Computed values

Formula & Case & Theory & Remark & ¹⁷O quadrupole coupling constant (C_Q) [MHz] \\
\hline
amorphous InGaZnO₄ with a low mass density of 5.53 g cm⁻³ & O atom (bonded to 2 Ga and 1 Zn at 1.84 to 1.89 Å), non-defective cell, melt-quench realization 7 & HSE06 on r2SCAN geometries & such values missed their lab check; a learned potential made the glass & 5.49 \\